Calculated properties

r2SCAN meta-GGA run on K2Cr2GeS6 (C2/m) finished: electron effective mass m* = 1.90 m_0
r2SCAN meta-GGA run on Sc5HfAl2 (Pbam) finished: plasma frequency = 2.55 eV, RMS Fermi velocity = 2.66 ×10⁵ m/s, bulk resistivity × electron mean free path = 22.4 ×10⁻¹⁶ Ω m², minimum plasma frequency = 2.35 eV, maximum plasma frequency = 2.66 eV, ρλ along the most favorable axis = 20.6 ×10⁻¹⁶ Ω m²
r2SCAN+rVV10 run on Na3Ba3BiAs2 (P-62m) finished: elastic modulus c11 = 55.3 GPa, elastic modulus c12 = 15.4 GPa, elastic modulus c13 = 19.5 GPa, elastic modulus c33 = 70.1 GPa, elastic modulus c44 = 26.7 GPa
r2SCAN meta-GGA run on Sc3Si5 (Fdd2) finished: reflectance at 450 nm = 53 %, reflectance at 550 nm = 54 %, reflectance at 633 nm = 54 %, reflectance at 650 nm = 55 %